According to rev-vdW-DF2, MgZrO3 (space group P4mm) has an atomic volume of 14 Å³ per atom.
According to DFT-PBEsol, Pb2ZnSnTe4 (space group P4/mmm) (at 1 GPa) has an atomic volume of 30 Å³ per atom.
At the DFT-r2SCAN level, In4PAs2Sb (space group P-4m2) shows an atomic volume of 29 Å³ per atom.
At the DFT-r2SCAN level, In3Al2NSb4 (space group C2) shows an atomic volume of 27 Å³ per atom.